| Compound | Functional | Remark | Result |
|---|---|---|---|
| SiC* dissociation to C* and Si* on the Al/Ir termination of IrAl(110) | r2SCAN+rVV10//rev-vdW-DF2 | not checked against measurements | reaction energy for separately adsorbed reactants and products -0.37 eV |
| gas-phase reaction ZrEt(OMe)3 → ZrH(OMe)3 + C2H4 | transition-state theory on CCSD(T)//PBE0-D3(BJ) | not checked against measurements | log10 of the high-pressure-limit rate constant in s⁻¹ at 200 °C -3.1; log10 of the high-pressure-limit rate constant in s⁻¹ at 300 °C -0.3; log10 of the high-pressure-limit rate constant in s⁻¹ at 400 °C 1.7 |